At the r2SCAN meta-GGA level, a Zn atom (neighbours O at 1.99, 2.08, 2.14 and 2.21 Å; H at 1.72 Å; nearest metal In at 3.05 Å; 1.72 Å from the defect) at an O vacancy holding one H (charge -1; as H on metal; the missing O was bonded to 2 Ga and 1 Zn; nearest metals Ga at 1.9 Å, Zn at 2.1 Å, Ga at 2.7 Å, Ga at 3.1 Å and Zn at 3.4 Å) in amorphous InGaZnO4 (remark: such values missed their lab check; a learned potential made the glass; it may ionize in a larger cell; metals trap two of the electrons, and in HSE06 such forms are almost never as stable as charge +1) shows a zinc-67 quadrupolar coupling C_Q of -13.7 MHz and a quadrupolar asymmetry of 0.58.